The (110) surface plane of cubic CoTi in Pm-3m (12.5 Å slab) was studied in PET-OMat-S (machine-learned potential), where its surface energy γ equals 1.7 J m⁻².
Within PBEsol, the (11-20) surface plane of rhombohedral AlBNSb in R3m (5.1 Å slab) is found to have a surface energy γ of 0.7 J m⁻².
The (11-20) surface of Cs2HF in R-3m (6.6 Å film) was studied in PET-MAD-S 1.6 (machine-learned potential), where its surface energy γ equals 0.3 J m⁻².
Within PBEsol, the (101) surface of Co2B in I4/mcm (7.9 Å film) is found to have a surface energy γ of 3.1 J m⁻².
Within PBEsol, the (010) surface plane of orthorhombic PtGe2 in Pnnm (9.3 Å slab) is found to have a surface energy γ of 1.3 J m⁻².
The (10-10) surface plane of trigonal Sn2CuAu in P-3m1 (7.3 Å slab) was studied in MACE-MPA-0 (machine-learned potential), where its surface energy γ equals 0.5 J m⁻².
Within PBE, the (11-20) surface plane of trigonal GeSi4C in P3m1 (5.4 Å slab) (remark: doubtful: it includes the strain energy of another functional's geometry) is found to have a surface energy γ of 0.7 J m⁻².
Within PBE, the (11-20) surface plane of rhombohedral ZnHgS2 in R3m (6.0 Å slab) is found to have a surface energy γ of 0.3 J m⁻².